Crystal, Space group, System, Functional, Result
NbMoCo₆ intermetallic, "Pmm2, orthorhombic", "Fe_Mo center, 1-in-4 replacement", r²SCAN, ΔE_sub 0.00 eV
ordered Ag₂Sn₀.₅Si₀.₅STe₂, "Cm, monoclinic", -, HSE, calculated band gap 0.78 eV